First-principles data

Q: What does PET-OMat-S (machine-learned potential) give for LaCuAg3Si2 (Amm2) ((001) plane strained biaxially by +3%)?
A: The strain energy is 9.166 meV per atom and the mean in-plane stress (negative in compression) is 2.465 GPa.